HSE06 run on zinc-blende Si0.5Ge0.5 (F-43m), vacancy–O complex (V_Ge–O_i), ordered alloy, ground-state structure in each charge state (remark: not checked against measurements) finished: algebraically smallest eigenvalue of P_ij, the elastic dipole tensor, in the 0 charge state (positive if the crystal expands) = -17.0 eV, median of the three elastic dipole tensor eigenvalues for the defect with charge 0 (positive when the crystal tends to expand) = -15.0 eV, highest principal component of the elastic dipole tensor, P_max (charge state 0, positive for expansion of the host) = 3.4 eV